Pt4Co3Fe2 in C2/m by r2SCAN with spin–orbit coupling => magnetocrystalline anisotropy constant 5.78 MJ/m³, magnetic anisotropy energy (MAE) 0.87 meV per magnetic atom, anisotropy field 11 T, magnetic hardness parameter 2.03, theoretical (BH)_max 351 kJ/m³, spin-only magnetisation 1.33 T